First-principles data

We ran r²SCAN+D3(BJ)-ATM on a neutral Ba vacancy defect (Vac<sub>Ba</sub>) in tetragonal ordered Ba<sub>0.8</sub>Ca<sub>0.2</sub>F<sub>2</sub> in I4/m (30-atom cell) and found that its computed largest energy gap near the Fermi level is 5.895 eV and its computed HOMO-LUMO energy gap ΔE<sub>HL</sub> is 0.847 eV. When a Cd-for-Si substitution (Cd<sub>Si</sub>) in spinel Mg<sub>2</sub>SiO<sub>4</sub> (12.5% Cd) is calculated with DFT-PBEsol, the computed largest energy gap near the Fermi level is 4.296 eV and the computed HOMO-LUMO energy gap ΔE<sub>HL</sub> is 0.000 eV. Experimentally, undoped Mg2SiO4 (forsterite, Pnma) has a band gap of 8.7 eV (300 K, normal-incidence specular reflectance). When rhombohedral AcCsTe<sub>2</sub> in R-3m is calculated with HISS, the computed largest energy gap near the Fermi level is 2.763 eV and the computed HOMO-LUMO energy gap ΔE<sub>HL</sub> is 2.763 eV. We ran DD-PBE0 on a Cl-for-S substitution (Cl<sub>S</sub>) (site 2 of 8) in triclinic ordered AgCd<sub>0.5</sub>Zn<sub>1.5</sub>GaS<sub>4</sub> in P1 (1 in 16) and found that its computed largest energy gap near the Fermi level is 1.456 eV, its computed HOMO-LUMO energy gap ΔE<sub>HL</sub> is 0.638 eV, its total magnetic moment per cell is 1 Bohr magnetons and its maximum site-projected spin moment is 0.250 Bohr magnetons. When an I-for-Te substitution (I<sub>Te</sub>) (site 2 of 2) in orthorhombic TeS in P2<sub>1</sub>2<sub>1</sub>2<sub>1</sub> (1 in 16) is calculated with HSE06+D3(BJ), the computed largest energy gap near the Fermi level is 0.865 eV and the computed HOMO-LUMO energy gap ΔE<sub>HL</sub> is 0.000 eV. When a neutral O vacancy defect (Va<sub>O</sub>) (site 4 of 4) in tetragonal V<sub>5</sub>Cs<sub>2</sub>O<sub>13</sub> in I4mm (40-atom cell) is calculated with HISS (remark: doubtful), the computed largest energy gap near the Fermi level is 2.941 eV. We ran DFT-HSE06 on Ga2AsSb in Pmn21 and found that its computed largest energy gap near the Fermi level is 0.656 eV and its computed HOMO-LUMO energy gap ΔE<sub>HL</sub> is 0.656 eV. When GaAs0.5Sb0.5 (alloy, F-43m) is measured, the band gap is 0.81 eV. We ran r²SCANh on a Sb-for-Sn substitution (Sb<sub>Sn</sub>) in orthorhombic SnAl<sub>2</sub>O<sub>5</sub> in Cmcm (1 in 6) and found that its computed largest energy gap near the Fermi level is 3.192 eV, its computed HOMO-LUMO energy gap ΔE<sub>HL</sub> is 0.891 eV, its total magnetic moment per cell is 1 Bohr magnetons and its maximum site-projected spin moment is 0.187 Bohr magnetons.